Computed values

We ran HISS on the BaAg4As2(001) surface in P42/mnm, tetragonal (8.6 Å thin film) and found that its density of states within about 0.2 eV of the Fermi level is 0.204 states/eV per atom.
We ran HSE06 on the Sr5CaO6(010) surface in C2/m, monoclinic (16.1 Å thin film) and found that its surface energy is 1.20 J/m2.
When SrAu2AgZn2 in P-3m1, trigonal is calculated with MS-B86bl (remark: doubtful: it includes the strain energy of another functional's geometry), the formation energy is -0.43 eV/atom.
We ran vdW-DF2 on the TiVAs(100) surface in P4/nmm, tetragonal (5.3 Å thin film) and found that its density of states within about 0.2 eV of the Fermi level is 0.949 states/eV per atom.
When NbPd6Zn in P4/mmm, tetragonal is calculated with HSE06, the density of states within about 0.4 eV of the Fermi level is 0.280 states/eV per atom.
When Mg3CdAsSe2I in P1, triclinic is calculated with PET-OMat-S (machine-learned potential), the volume is 30.2 Å³/atom.
When LiTaCoGa in F-43m, cubic is calculated with PBEsol, the formation energy is -0.34 eV/atom.
We ran MACE-MPA-0 (machine-learned potential) on MgCd4O5 in I4/m, tetragonal and found that its bulk modulus is 125 GPa.